## V3C2 in R-3c
r2SCAN meta-GGA results
density of states within about 0.4 eV of the Fermi energy: 0.548 states/eV per atom

## KSr2Nb3O9 in P-3m1, trigonal, Ca(Sr), sublattice concentration 1/4
r2SCAN meta-GGA results
substitution energy E_sub: 0.51 eV

## Hf2NiGeSi in C2/m, monoclinic, (010)-oriented surface, 5.8 Å thick layer
r2SCAN meta-GGA results
work function: 4.36 eV

## CaGa2AsPO7 in R3, rhombohedral
HSE06+BSE results
binding energy of the lowest zero-momentum exciton: 0.947 eV
energy of the first bright exciton: 4.003 eV
BSE refractive index at 589 nm: 1.898

## Ba2AlNbO6 in Fm-3m, Sn substituting for Nb, 1 in 4
optB88-vdW results
remark: doubtful
total magnetization of the cell: 0.002 μ_B
maximum site-projected spin moment: 0.000 μ_B

## RbKGeF6 in P3m1, trigonal
r2SCAN+D3(BJ) results
theoretical bandgap: 7.09 eV

## CoCuAl2 in Fm-3m, cubic, (110)-oriented surface, 10.2 Å thick layer
r2SCAN meta-GGA results
γ_surf: 1.60 J m-2

## ilmenite ZnSnO3
SevenNet-l3i5 (machine-learned potential) results
atomic volume: 11.9 Å^3/atom

## La2Cu2Ga in P4/mbm, tetragonal, (101)-oriented surface, 7.0 Å thick layer
N12 results
work function: 2.54 eV

## 9R-BaRuO3, Lu(Ru) (site 1 of 2), sublattice concentration 1/6
AM05 results
density of states within about 0.4 eV of the Fermi energy: 0.590 states/eV per atom

## BaOsTeO6 in P312, trigonal
r2SCAN meta-GGA results
maximum site-projected spin moment: 1.557 μ_B

## Fe3Pt2Pd in P4/mmm
HISS results
magnetic moment per atom: 1.79 μB/atom

## GeS2 in Fdd2, orthorhombic, Cd(Ge) (site 1 of 2), sublattice concentration 1/12
r2SCAN meta-GGA results
mean distance between the dopant and its 4 nearest neighbours: 2.591 Å
per-atom volume change ΔV/V0: 3.179 %

## TiTaMo2 in P4mm, tetragonal, (110)-oriented surface, 11.1 Å thick layer
mBEEF results
theoretical bandgap: 0.00 eV

## YSnSe2O in Cmme, orthorhombic, Lu(Y), sublattice concentration 1/6
rVV10 results
unit-cell edge length a: 5.517 Å
b-axis length: 5.558 Å
lattice constant c: 15.16 Å
mean distance between the dopant and its 4 nearest neighbours: 2.226 Å
per-atom volume change ΔV/V0: -0.397 %

## CdZnSSe in Pmm2, B-on-Zn substitution (site 2 of 3), on 1 of 6 sublattice sites
PET-OMat-S (machine-learned potential) results
substitution energy E_sub: 2.84 eV

## Ge2Si3C3 in Pm, monoclinic
DFT-LDA results
density of states within about 0.4 eV of the Fermi energy: 0.173 states/eV per atom

## NbWSnS6, P(S) (next to 2 Nb and 1 W) in a sheet, sublattice concentration 1/30
r2SCAN meta-GGA results
density of states within about 0.4 eV of the Fermi energy: 0.274 states/eV per atom

## HgZn7S8 in P3m1, neutral Hg-on-Zn antisite (site 4 of 7), 48-atom cell, from the pure elements
DFT-LDA results
remark: doubtful: it includes the strain energy of another functional's geometry
formation energy E_f: 1.08 eV

## Sr3Pd4Sb4 in Immm, neutral Pd vacancy (3-fold site), 33-atom cell, from the pure elements
r2SCAN meta-GGA results
formation energy E_f: 1.03 eV

## argyrodite Li6PO5Br, O(i) (q = 0), 52-atom supercell
r2SCAN meta-GGA results
max. displacement of host atoms: 0.152 Å

## Mn5CuGe2 in Amm2, orthorhombic
PBEsol+DMFT results
theoretical bandgap: 0.00 eV

## Rb2SiAs2 in Ibam, orthorhombic, V(Si) (q = 0), 30-atom simulation cell, with respect to the elemental phases
PET-OMat-S (machine-learned potential) results
formation energy E_f: 2.54 eV

## PdAuAg4 in C2/m, monoclinic
DFT (PBEsol) results
density of states within about 0.2 eV of the Fermi energy: 0.273 states/eV per atom
polycrystalline shear modulus in the Voigt-Reuss-Hill approximation: 40.14 GPa
isotropic Young's modulus in the Voigt–Reuss–Hill (VRH) scheme: 109.9 GPa
νH: 0.369
polycrystalline longitudinal sound velocity: 3.938 km/s
polycrystalline transverse sound velocity: 1.793 km/s

## TiSnS2Se2 in Cm, monoclinic, P(S) (site 3 of 3), sublattice concentration 1/12
r2SCAN meta-GGA results
substitution energy E_sub: 1.69 eV

## Ta15Sc2Nb13C15 in Cm, monoclinic, short dopant–dopant distance
PET-OMat-S (machine-learned potential) results
pairwise interaction energy ΔE_int (positive = repulsive): 0.107 eV

## Pb5S2Te3 in C2/m, Bi substituting for Te (site 1 of 2), 1 in 9
rev-vdW-DF2 results
substitution energy E_sub: 1.73 eV

## Ca7Mg2SN5 in P1, triclinic, dopants far apart
r2SCAN meta-GGA results
remark: doubtful: the cells may differ in a second way, such as a distortion that only some of them made, so their differences needn't come from the stated change
pairwise interaction energy ΔE_int (positive = repulsive): 0.300 eV

## InGa5TeSe5, In(Ga) (q = 0) (site 1 of 5) in a sheet, 36-atom simulation cell, with respect to the elemental phases
r2SCAN+rVV10 results
formation energy E_f: 0.23 eV

## La2Ni3IrSn4 in C222, orthorhombic, Pb(Sn) (site 2 of 3), sublattice concentration 1/12
HSE06 hybrid DFT results
density of states within about 0.4 eV of the Fermi energy: 0.501 states/eV per atom

## FeCo2Pt3Ni2 in P4mm
SevenNet-0 (machine-learned potential) results
polycrystalline shear modulus in the Voigt-Reuss-Hill approximation: 56.68 GPa
isotropic Young's modulus in the Voigt–Reuss–Hill (VRH) scheme: 154.7 GPa
stiffness matrix element C11: 305.3 GPa
stiffness matrix element C12: 143.2 GPa
stiffness matrix element C13: 163.6 GPa
stiffness matrix element C33: 199.1 GPa

## TiV4W in F-43m, cubic, Ta(V), sublattice concentration 1/16
DFT (PBEsol) results
density of states within about 0.4 eV of the Fermi energy: 1.251 states/eV per atom